DFT results

Formula & Case & Method & Remark & Total in-plane IR intensity per cell (both components added) [km/mol] \\
\hline
hydroxylated (101) face of α-cristobalite SiO2 with 4.9 OH nm⁻² present as single silanols & band of the antisymmetric C-H stretch of CH3 bonded to O (4 modes per cell) at the reacting site after the step O-Hf(OMe)3* + H2S → O-Hf(OMe)2(SH)* + MeOH (earlier: Hf(OMe)4 monomer binds at O-H and loses OMe as MeOH), slab model with a cell area of 1.6 nm² & DFT-PBEsol & not checked against measurements; the product may have lower forms; rough, from few k-points & 59 \\